HfZrTi4N6 in Pm by PBEsol -> electronic density of states near the Fermi level (within about 0.4 eV) 0.399 states/eV per atom, mixing energy relative to ZrTi$_2$N$_3$ and HfTi$_2$N$_3$ in the P2/m structure -1.123 meV atom⁻¹
NiCoHfSi$_2$ in C2/m, aluminum on the silicon site (Al$_{Si}$) (next to 3 Co, 1 Ni and 1 Si), 1 out of 12 by optB86b-vdW -> electronic density of states near the Fermi level (within about 0.4 eV) 0.629 states/eV per atom
NiTiSi$_2$ in Pmmm, tantalum on the titanium site (Ta$_{Ti}$), 25% Ta-doped, +1.5% (010) epitaxial strain ({110} in tetragonal indexing) by PBEsol -> electronic density of states near the Fermi level (within about 0.4 eV) 0.504 states/eV per atom
WTi$_3$Si$_8$ in C2, germanium on the silicon site (Ge$_{Si}$) (next to 2 Si and 4 Ti), 1 out of 24 by r2SCAN+SOC -> electronic density of states near the Fermi level (within about 0.4 eV) 0.379 states/eV per atom
AlIn$_2$P$_2$Sb in I4mm, neutral hydrogen in an interstitial position (H$_{i}$), calculated in a cell of 30 atoms by r2SCAN+D3(BJ)+SOC -> electronic density of states near the Fermi level (within about 0.4 eV) 0.211 states/eV per atom
V$_3$TiO$_8$ in P2/m by PBE -> electronic density of states near the Fermi level (within about 0.4 eV) 0.460 states/eV per atom, spin polarization P close to the Fermi level 89.51 %, maximum site-projected spin moment 0.945 Bohr magnetons
PtAuSn2 in P-3m1 by PBE -> electronic density of states near the Fermi level (within about 0.4 eV) 0.418 states/eV per atom
Nb2InC MAX phase in P63/mmc, N substituting for C, 1 in 8 by LAK -> electronic density of states near the Fermi level (within about 0.4 eV) 0.423 states/eV per atom
Cu$_2$Co in Fm$\bar{3}$m, ruthenium on the cobalt site (Ru$_{Co}$), dopant: Ru, 25% by BLYP -> electronic density of states near the Fermi level (within about 0.4 eV) 1.226 states/eV per atom, spin polarization P close to the Fermi level -66.13 %, total magnetic moment per cell 5.864 Bohr magnetons, maximum site-projected spin moment 1.476 Bohr magnetons
TaNb$_2$TiC$_4$ in P2/m by r2SCAN -> electronic density of states near the Fermi level (within about 0.4 eV) 0.320 states/eV per atom
V$_3$NbO$_8$ in C2/m, tantalum on the niobium site (Ta$_{Nb}$), 1 out of 4 by r2SCAN -> electronic density of states near the Fermi level (within about 0.4 eV) 0.387 states/eV per atom, spin polarization P close to the Fermi level 99.82 %, total magnetic moment per cell 16 Bohr magnetons, maximum site-projected spin moment 1.115 Bohr magnetons
SnSi3Ge4 in P3m1 by r2SCAN (remark: doubtful) -> electronic density of states near the Fermi level (within about 0.4 eV) 0.078 states/eV per atom